According to SG4, Yb4SiSe3 (space group Fmmm) has a density of states within about 0.4 eV of the Fermi level of 0.656 states/eV per atom.